DFT results

According to HSE06, a CaV3O8(110) slab [C2/m, No. 12] (4.7 Å thin film) has an ionization potential of 8.0 eV.
At the BLYP level, a Ru2BiO6(11-20) slab [P-31m, No. 162] (7.8 Å thin film) shows a density of states within about 0.2 eV of the Fermi level of 0.816 states/eV per atom.